Computed values

Q: What does r2SCAN meta-GGA give for orthorhombic BaCaAl4O8 (#44)?
A: The electron DOS mass mde is 0.42 m₀, the Nc at 300 K is 6.9e+18 per cm³, the ΔE to next CB is 1.76 eV, the valence-band hole effective mass is 5.7 m₀, the density of states effective mass of holes is 12 m₀ and the hole effective density of states (Nv) at 300 K is 1.1e+21 per cm³.